We ran r²SCAN on Cdᵢ migration in Ti₅Si₃ (P6₃/mcm, no. 193) (remark: not checked against measurements; a structure wasn't relaxed in its final electronic state) and found that its migration energy along [001] is 1.20 eV, its upper-bound activation energy for migration in three dimensions is 4.22 eV, its solution energy at the highest saddle point, relative to bulk Cd is 3.72 eV, its energy cost of the true interstitial over the most stable form, where it replaces a host atom on its site is 0.50 eV and its migration barrier for purely interstitial diffusion, without occupying a host lattice site is 0.71 eV.

When diffusion of the pair of substitutional Cl and a vacancy on Al sites along the coincidence interface of Al-terminated θ-CuAl2(001) with O-terminated α-quartz SiO2(0001) (matched at 3:5 surface cells, rotated by 15°, SiO2 strained by 3.5% and -0.4%) is calculated with r²SCAN (remark: this method missed its lab check; an idealized interface), the migration energy along [010] is 3.17 eV, the migration energy along [-100] is 3.17 eV, the lowest activation energy for migration along the boundary minus that in the bulk is 1.95 eV and the migration barrier in the easiest direction minus the bulk's, plus the segregation energy is -1.56 eV.